Calculated properties

Q: What does HSE give for Au at the Ir position (AuIr) in cubic CaIrP (space group P213, No. 198) (1/8 substitution)?
A: The density of states within about 0.4 eV of the Fermi level is 0.224 states/eV per atom.

Q: What does r²SCAN give for monoclinic CaAg2Cu9 (space group C2/m, No. 12)?
A: The density of states within about 0.4 eV of the Fermi level is 0.314 states/eV per atom.

Q: What does r²SCAN give for a neutral vacant Sn site (VSn) (site 3 of 3) in tetragonal Sr2MgGa3Sn4 (space group P-4m2, No. 115) (calculated in a cell of 30 atoms) (remark: doubtful: a label or description may not fit the structure that was computed)?
A: The density of states within about 0.4 eV of the Fermi level is 0.385 states/eV per atom.

Task: estimate the WC result for Ba at the Sr position (BaSr) (8-fold site) in orthorhombic Sr6Zn5Al (space group Cmmm, No. 65) (16.7% Ba-doped).
Answer: density of states within about 0.4 eV of the Fermi level 0.686 states/eV per atom

Q: What does BEEF-vdW give for Ag at the vanadium position (Ag_V) (12-fold site) in tetragonal V5Se4 (space group I4/m, No. 87) (1/15 substitution)?
A: The density of states within about 0.4 eV of the Fermi level is 0.832 states/eV per atom.

Task: estimate the r²SCAN result for Ga at the Si position (GaSi) (next to 4 Ge, 1 Mo, 1 Si and 4 W) in tetragonal ordered W0.5Mo0.5Ge0.5Si1.5 (space group P4mm, No. 99) (1/12 substitution).
Answer: density of states within about 0.4 eV of the Fermi level 0.202 states/eV per atom

Q: What does HSE03 give for orthorhombic ordered Sc4Sn0.5Ge1.5N (space group Amm2, No. 38)?
A: The density of states within about 0.4 eV of the Fermi level is 0.599 states/eV per atom.

Q: What does HSE give for Sn at the Zr position (SnZr) (17-fold site) in hexagonal Zr5Ga3O (space group P63/mcm, No. 193) (1/20 substitution)?
A: The density of states within about 0.4 eV of the Fermi level is 0.428 states/eV per atom.